Computed values

Crystal & Symmetry & System & Functional & Remark & Result \\
\hline
bare (110) surface of GaAs & - & etch step *GaCl2 + Cl2(g) → *GaCl2-Cl + Cl (on 1 As), where Cl is shared with Ga (Cl2 splitting its Cl-Cl bond; once the site has reacted with 2 Cl2), cell area 1.35 nm² & rev-vdW-DF2//r2SCAN+rVV10 & not checked against measurements & reaction energy ΔE$_r$ (product relative to isolated reactants) -3.07 eV \\
vitreous Nb$_2$O$_5$ & - & one triplet O2 molecule, site of lowest insertion energy in one supercell, nearest atom of the unperturbed glass 1.17 Å from its center, tightest contact O–O 2.67 Å & r2SCAN on r2SCAN+rVV10 geometries & not checked against measurements; a learned potential made the glass; bonds of the glass change; the search can miss sites where the gas takes an electron or reacts; counted from a lower form of the glass & gas insertion energy E$_{ins}$ (w.r.t. the free gas, negative for binding) 0.20 eV \\
initially bare Ge(100), with buckled dimers (p(2×2)), then modified (added O: 0.8 per nm²) & - & recoil ejection of Ge from the surface, kick along the outward normal to the Ge atom, which has 2 Ge-Ge and 1 Ge-O bonds to the surface and lies 0.07 Å below the highest atom, 1.28 nm² cell at 0 K, one trajectory after a recoil of 6.258 eV, the departing fragment being the kicked atoms with any ligands that hung on them, less any that have broken away & r2SCAN molecular dynamics & - & maximum backward pull on the departing fragment 4.42 eV/Å; rise of the departing fragment at the greatest force 4.13 Å \\
beta-Si3N4 & P63/m & C on Si's site next to C on Si's site, net spin 1 μB at charge +1 and 0 μB at charge 0, in a metastable form at charge 0 & HISS & the pair isn't bound at some charges & mass-weighted structural difference ΔQ = (Σ m$_i$ ΔR_i²)^½ between charge states +1 and 0 0.97 amu^½ Å; peak atomic displacement for the +1/0 charge-state pair 0.13 Å \\
metathesis reaction WHBr$_4$ + SiH$_4$ → WH$_2$Br$_3$ + SiH$_3$Br in the gas phase & - & - & transition-state theory with Eckart tunneling on ωB97M-V//ωB97X-D3(BJ) (ωB97X-V for some structures) & not checked against measurements; strong spin-orbit coupling is left out & log10 of the high-pressure-limit rate constant (cm³ molecule⁻¹ s⁻¹) at 100 °C -20.2; log10 of the high-pressure-limit rate constant (cm³ molecule⁻¹ s⁻¹) at 200 °C -18.8; log10 of the high-pressure-limit rate constant (cm³ molecule⁻¹ s⁻¹) at 300 °C -17.8; log10 of the high-pressure-limit rate constant (cm³ molecule⁻¹ s⁻¹) at 400 °C -17.1 \\
SiO$_2$(101) (α-cristobalite, single SiOH: 4.9 nm⁻²) & - & C atom (in C2H6Al; bonded to 3 H and C) of the adsorbed product of the step O-AlEt2* → O-AlHEt* + CH2=CH2 (earlier: AlEt3 monomer binds at O-H and loses Et as C2H6), adsorption density 0.61 nm⁻² & r2SCAN on r2SCAN+rVV10 geometries & the product may have lower forms & atoms-in-molecules (AIM) charge on C in the ground state 0.05 e; Q$_{Bader}$ of C (final state, incl. core-hole charge) -1.07 e; extra electrons in the adsorbate's Bader volumes with the core hole relative to the ground state (overestimate of charge transfer) 0.06 \\
gas-phase dissociative ionization e⁻ + Pd(OH)(Me-amd) → Pd(Me-amd)⁺ + OH + 2 e⁻ & - & Me-amd: N,N'-dimethylacetamidinato & ωB97M-V//ωB97X-D3(BJ) & not checked against measurements & 0 K thermochemical threshold energy 9.50 eV \\
the aqueous cleavage of the Si-O bond of Si(C6H5)(OH)2-OSiH3 (a cluster model of a low-k film or a silane's monolayer) by HF with H3O⁺ & - & 3 further explicit waters, etchant at 1 mol/L, its parts already together, an alternative to the lowest path found, associative path & LC-ωPBE-D3(BJ)/SMD//B3LYP-D4 & this method missed its lab check & largest free energy barrier at 25 °C measured from the reactants or any preceding minimum 63.8 kJ/mol \\
bilayer of H-MoSTe (S-Mo-Te from the bottom) on H-MoSTe (Te-Mo-S from the bottom) in AbA BaB stacking & - & registry given bottom first, anions in caps & rev-vdW-DF2 & not checked against measurements; sensitive to the choice of valence shells & van der Waals gap (distance between facing atomic planes) 3.007 Å \\
amorphous InGaZnO4 with 6.9 OH per nm² & - & band of the C-C stretch of CH3 bonded to C (mixed with the O-C stretch of CH bonded to two C and O; the lower in wavenumber of 2 such; one mode per cell) at the reacting site after the step O-AlMe(OiPr)* + H2O → O-Al(OH)(OiPr)* + CH4 (earlier: AlMe2(OiPr) monomer binds at O-H and loses Me as CH4), 1.2 nm² cell & DFT (PBEsol) & not checked against measurements; one small patch, and a learned potential made the glass; the product may have lower forms & IR band intensity per simulation cell (electric field along the surface normal) 7.5 km/mol \\
hydroxylated wurtzite ZnO(0001), with 5.6 bridging OH per nm² & - & ordered monolayer of the aminosilane C8H21NSi (O-H* + R-SiMe2(NMe2) → O-SiMe2R* + HNMe2, R = butyl), 2.77 × 10¹⁴ molecules/cm², 1 per cell & rev-vdW-DF2 & this kind of calculation missed its lab check; the polar slab has an unscreened field; such changes were mostly too negative & change in work function after coating, taken as the vacuum-level step with band bending neglected 0.79 eV \\
Al(CH$_3$) on Al(CH$_3$)-precovered (7.7 nm⁻²) Al/Co-terminated CoAl(110) & - & supercell area of 0.91 nm² & rev-vdW-DF2 & - & minimum adsorbate–surface Al–Co distance 2.35 Å; shortest Al(adsorbate)–Al(surface) bond length 2.72 Å; d(Al–C) in the adsorbate 1.98 Å; d(C–H) in the adsorbate 1.10 Å \\
hydroxylated In$_2$O$_3$ (bixbyite) (111), 3.4 bridging OH/nm^2 & - & reaction O-ZnMe* + H2O → O-Zn(OH)* + CH4 (co-reactant's ligand exchange; following O-H* + ZnMe2 → O-ZnMe* + CH4; the grafted Zn is bonded to one O and one OH of the surface), 1.78 nm² supercell & HSE06-D3(BJ)//r2SCAN+rVV10 & not checked against measurements & adsorption energy prior to reaction, negative for binding -1.02 eV; reaction energy ΔE, separated reactants → separated products -0.28 eV; ΔE$_{rxn}$ from the separated reactants to the separated products, at the most favourable site found -0.59 eV; E(adsorbed products) − E(separated reactants), before desorption -0.58 eV; E$_{des}$ of the gaseous product 0.30 eV \\
post-reaction complex of the ligand exchange Ir(CH$_3$)$_3$F$_3$ + Al(CH$_3$)$_3$ → Ir(CH$_3$)$_4$F$_2$ + Al(CH$_3$)$_2$F in the gas phase & - & doublet state & r2SCAN-D4//ωB97X-D3(BJ) & not checked against measurements; strong spin-orbit coupling is left out & relative enthalpy ΔH at 298 K (isolated reactants taken as zero) -296.7 kJ/mol \\
TaB$_2$ & P6/mmm, hexagonal & O bound to the Ta vacancy, O coordinated by 2 B, vacancy formation energy included, O referenced to O$_2$ gas and removed Ta to elemental Ta & DFT (r2SCAN) & not checked against measurements; the real crystal is probably full of vacancies, unlike this ideal one & solution energy without ZPE correction 0.64 eV; zero-point-corrected energy of solution ΔE$_{sol}$ 0.70 eV \\
HfO$_2$(001) (monoclinic, hydroxylated, 7.6 bridging OH/nm²) & - & band of the antisymmetric Hf-O stretch of OH bonded to two Hf (3 modes per cell) at the reacting site after the step O-H* + HfCl4 → O-HfCl3* + HCl, 1.1 nm² surface cell & r2SCAN+rVV10 & the product may have lower forms & mean bond length ⟨r⟩ of the stretching bonds 2.122 Å; interatomic force constant along the bond axis, from the Cartesian Hessian 6.1 eV/Å² \\